Computed values

Within HSE06, substitutional As on the Si site in beta-trisilicon tetranitride (charge 0, spin 1/2, about Cs symmetry, nucleus: N with 2 Si at 1.73 Å and 1 As at 1.84 Å, 1.84 Å from the atom with the most spin) (remark: this charge is never the stable one) is found to have a ¹⁴N Fermi contact hyperfine constant of 32.2 MHz, a nitrogen-14 anisotropic hyperfine parameter (A∥ − a)/2 of 3.49 MHz, a quadrupolar coupling constant C$_Q$ for nitrogen-14 of -3.06 MHz, an electric field gradient asymmetry parameter of 0.78, an atomic spin population (Voronoi partitioning) of 0.068 electrons and a PAW-sphere s spin population of the atom of 0.011 electrons. A vacancy of N next to interstitial H in wurtzite GaN (space group P63mc) (charge +1, spin 1/2, about Cs symmetry, nucleus: N with 4 Ga at 1.90 to 1.95 Å, 4.76 Å from the atom with the most spin) was studied in DD-PBE0 on HSE06 geometries (remark: this charge is never the stable one), where its ¹⁴N Fermi contact hyperfine constant equals 8.76 MHz, its nitrogen-14 anisotropic hyperfine parameter (A∥ − a)/2 equals 1.33 MHz, its quadrupolar coupling constant C$_Q$ for nitrogen-14 equals 0.22 MHz and its atomic spin population (Voronoi partitioning) equals 0.026 electrons. A B interstitial in c-boron nitride (charge +2, spin 1/2, about C3v symmetry, nucleus: N with 4 B at 1.57 Å, 2.26 Å from the atom with the most spin) was studied in DD-PBE0 on HSE06 geometries (remark: this charge is never the stable one), where its ¹⁴N Fermi contact hyperfine constant equals 17.2 MHz, its nitrogen-14 anisotropic hyperfine parameter (A∥ − a)/2 equals 0.48 MHz, its quadrupolar coupling constant C$_Q$ for nitrogen-14 equals -0.31 MHz and its atomic spin population (Voronoi partitioning) equals 0.013 electrons. A N interstitial in AlN (aluminium nitride) (charge +2, spin 1/2, about C1 symmetry, nucleus: N with 4 Al at 1.82 to 1.91 Å, 2.84 Å from the atom with the most spin) was studied in PBEsol on HSE06 geometries, where its ¹⁴N Fermi contact hyperfine constant equals 5.60 MHz, its nitrogen-14 anisotropic hyperfine parameter (A∥ − a)/2 equals 1.94 MHz and its atomic spin population (Voronoi partitioning) equals 0.036 electrons. Within HSE06, antisite N on the O sublattice in sinoite (disilicon dinitride oxide) (charge 0, spin 1/2, about Cs symmetry, nucleus: N with 3 Si at 1.72 to 1.73 Å, 2.76 Å from the atom with the most spin, mean of 2 alike) is found to have a ¹⁴N Fermi contact hyperfine constant of 1.60 MHz, a nitrogen-14 anisotropic hyperfine parameter (A∥ − a)/2 of 1.77 MHz, a quadrupolar coupling constant C$_Q$ for nitrogen-14 of -2.06 MHz, an electric field gradient asymmetry parameter of 0.05, an atomic spin population (Voronoi partitioning) of 0.028 electrons and a PAW-sphere s spin population of the atom of 0.001 electrons.